Calculated properties

| compound | space group | case | theory | remark | result |
|---|---|---|---|---|---|
| CoSi | P213 | free-standing [111] nanowire (d = 0.75 nm), longitudinal transport at 300 K, one 32-atom Co16Si16 unit per period | RPBE on rescaled r2SCAN geometries | not checked against measurements; partly reconstructed from the ideal cut; a lower magnetic state may have been missed | ballistic conductance 1.58 G₀; ballistic conductance per cross-sectional area 0.268 ×10¹⁵ S/m²; ratio to the bulk's ballistic conductance per area 3.47; ratio to the bulk's conductivity (at the same constant relaxation time) 2.06; share of the ballistic conductance in the majority spin channel 47 % |
| Ag | Fm-3m | free-standing 0.57 nm diameter [100] nanowire, 6 atoms per repeat, 300 K, current along the wire | PBEsol + non-self-consistent spin-orbit coupling on rescaled r2SCAN geometries | not checked against measurements; very sensitive to the Fermi level | ballistic conductance 2.27 G₀; ballistic conductance per cross-sectional area 0.713 ×10¹⁵ S/m²; ratio to the bulk's ballistic conductance per area 0.820; ratio to the bulk's conductivity (at the same constant relaxation time) 0.644 |
| Os | P63/mmc | free-standing [0001] nanowire (d = 0.73 nm), 13 atoms per unit cell, T = 300 K, transport along the wire axis | PBEsol on rescaled r2SCAN geometries | not checked against measurements; functionals differ widely on its moments | ballistic conductance 9.41 G₀; ballistic conductance per cross-sectional area 1.74 ×10¹⁵ S/m²; ratio to the bulk's ballistic conductance per area 1.20; ratio to the bulk's conductivity (at the same constant relaxation time) 0.425 |
| NiSi2 | Fm-3m | free-standing [100] nanowire (d = 1.21 nm), longitudinal transport at 300 K, one 48-atom Ni16Si32 unit per period | r²SCAN | not checked against measurements; very sensitive to the Fermi level | ballistic conductance (Fermi level shifted by -0.2 eV) 10.8 G₀; ballistic conductance (Fermi level shifted by -0.1 eV) 8.80 G₀; ballistic conductance (Fermi level shifted by +0.1 eV) 5.55 G₀; ballistic conductance (Fermi level shifted by +0.2 eV) 5.06 G₀ |
| W | Im-3m | free-standing [100] nanowire (d = 1.27 nm), 25 atoms per unit cell, T = 300 K, transport along the wire axis | PBEsol on rescaled r2SCAN geometries | not checked against measurements | ballistic conductance 18.5 G₀; ballistic conductance per cross-sectional area 1.15 ×10¹⁵ S/m²; ratio to the bulk's ballistic conductance per area 1.16; ratio to the bulk's conductivity (at the same constant relaxation time) 0.862 |
| Ru | P63/mmc | free-standing [10-10] nanowire (d = 1.15 nm), 36 atoms per unit cell, T = 300 K, transport along the wire axis | r²SCAN | not checked against measurements; magnetic here, unlike the bulk, perhaps spuriously; functionals differ widely on its moments | ballistic conductance 7.15 G₀; ballistic conductance per cross-sectional area 0.533 ×10¹⁵ S/m²; ratio to the bulk's ballistic conductance per area 0.379; ratio to the bulk's conductivity (at the same constant relaxation time) 0.126; share of the ballistic conductance in the majority spin channel 54 % |
| TaAs | I41md | free-standing [100] nanowire (d = 0.44 nm), longitudinal transport at 300 K, one 3-atom TaAs2 unit per period | RPBE on rescaled r2SCAN geometries | not checked against measurements; the relaxation wasn't fully converged | ballistic conductance 1.72 G₀; ballistic conductance per cross-sectional area 0.863 ×10¹⁵ S/m²; ratio to the bulk's ballistic conductance per area 21.3; ratio to the bulk's conductivity (at the same constant relaxation time) 18.5; share of the ballistic conductance in the majority spin channel 100 % |
| Al3Sc | Pm-3m | free-standing [111] nanowire (d = 0.78 nm), longitudinal transport at 300 K, one 20-atom Al15Sc5 unit per period | r²SCAN | not checked against measurements; magnetic here, unlike the bulk, perhaps spuriously; another spin state competes | ballistic conductance (Fermi level shifted by -0.2 eV) 2.28 G₀; ballistic conductance (Fermi level shifted by -0.1 eV) 1.49 G₀; ballistic conductance (Fermi level shifted by +0.1 eV) 1.89 G₀; ballistic conductance (Fermi level shifted by +0.2 eV) 1.58 G₀ |
| RuAl | Pm-3m | free-standing [110] nanowire (d = 0.57 nm), longitudinal transport at 300 K, one 8-atom Al4Ru4 unit per period | RPBE on rescaled r2SCAN geometries | not checked against measurements; functionals differ widely on its moments; its moments gain little, and may vanish with more k-points | ballistic conductance (Fermi level shifted by -0.2 eV) 1.81 G₀; ballistic conductance (Fermi level shifted by -0.1 eV) 1.55 G₀; ballistic conductance (Fermi level shifted by +0.1 eV) 3.25 G₀; ballistic conductance (Fermi level shifted by +0.2 eV) 3.60 G₀ |
| Al | Fm-3m | free-standing [111] nanowire (d = 0.45 nm), 7 atoms per unit cell, T = 300 K, transport along the wire axis | r²SCAN | not checked against measurements | ballistic conductance 2.01 G₀; ballistic conductance per cross-sectional area 0.969 ×10¹⁵ S/m²; ratio to the bulk's ballistic conductance per area 0.689; ratio to the bulk's conductivity (at the same constant relaxation time) 0.606 |
| PtAl | P213 | free-standing 1.09 nm diameter [111] nanowire, 54 atoms per repeat, as Al27Pt27, 300 K, current along the wire | RPBE on rescaled r2SCAN geometries | not checked against measurements; partly reconstructed from the ideal cut; the k-mesh may miscount a channel | ballistic conductance (Fermi level shifted by -0.2 eV) 2.21 G₀; ballistic conductance (Fermi level shifted by -0.1 eV) 2.40 G₀; ballistic conductance (Fermi level shifted by +0.1 eV) 2.39 G₀; ballistic conductance (Fermi level shifted by +0.2 eV) 2.74 G₀ |
| Ta | Im-3m | free-standing 1.33 nm diameter [110] nanowire, 36 atoms per repeat, 300 K, current along the wire | r²SCAN | not checked against measurements; magnetic here, unlike the bulk, perhaps spuriously; functionals differ widely on its moments; the k-mesh may miscount a channel | ballistic conductance 10.1 G₀; ballistic conductance per cross-sectional area 0.559 ×10¹⁵ S/m²; ratio to the bulk's ballistic conductance per area 0.329; ratio to the bulk's conductivity (at the same constant relaxation time) 0.155; share of the ballistic conductance in the majority spin channel 48 % |